DFT results

| Compound | Case | Functional | Remark | Result |
|---|---|---|---|---|
| low-cristobalite SiO$_2$(101) (single-silanol coverage: 4.9 nm⁻²) | band of the Si-O stretch of OH bonded to Si (mixed with the motion of the slab's own bonds; bend of OH bonded to Si; the lower in wavenumber of 2 such; 2 modes per cell) at the reacting site after the step Mg-O-H* + HfCl4 → Mg-O-HfCl3* + HCl (earlier: MgCp2 binds at O-H and loses Cp as CpH, then H2O replaces the grafted group's Cp with OH, releasing CpH), 1.6 nm² surface cell | rev-vdW-DF2 | the product may have lower forms | mean bond distance of the stretching bonds 1.643 angstrom |
| Si(001)-2×1 with all other surface sites capped by H | band of the antisymmetric Ge-H stretch of GeH2 bonded to two Ge (one mode per cell) at the reacting site after the step Ge2H6(g) → Ge2H5* + H* (at the two atoms of one dimer (bare Ge and bare Ge)), 2.4 nm² surface cell | r2SCAN+rVV10 | the product may have lower forms | mean bond distance of the stretching bonds 1.532 angstrom; axial component of the bond's Cartesian interatomic force constant 15.6 eV/Å² |
| β-Si$_3$N$_4$(0001) with surface densities of 6.0 nm⁻² for NH$_2$ and 6.0 nm⁻² for NH | band of the antisymmetric C-H stretch of CH3 bonded to C (12 modes per cell) at the reacting site after the step N-H* + Mo(NtBu)2(NMe2)2 → N-Mo(NtBu)2(NMe2)* + HNMe2, 1.5 nm² surface cell | rev-vdW-DF2 | the product may have lower forms | mean bond distance of the stretching bonds 1.102 angstrom |
| amorphous InGaZnO4 with 6.9 OH per nm² | band of the Ga-O stretch of O bonded to Ga, In and Zn (mixed with the Zn-O stretch of O bonded to two Ga and two Zn; one mode per cell) at the reacting site before the step O-H* + O-ZnEt* → (O)2Zn* + C2H6 (earlier: ZnEt2 binds at O-H and loses Et as C2H6), 1.2 nm² cell | r2SCAN+rVV10 | one small patch, and a learned potential made the glass | mean bond distance of the stretching bonds 1.901 angstrom; axial component of the bond's Cartesian interatomic force constant 9.9 eV/Å² |
| hydroxylated monoclinic HfO2(001), with 7.6 bridging OH per nm² | band of the Hf-Cl stretch of Cl bonded to Hf (the lower in wavenumber of 2 such; one mode per cell) at the reacting site before the step O-H* + O-HfCl3* → (O)2HfCl2* + HCl (earlier: HfCl4 binds at O-H and loses Cl as HCl; one surface proton had also moved), 1.1 nm² cell | PBEsol | - | mean bond distance of the stretching bonds 2.416 angstrom |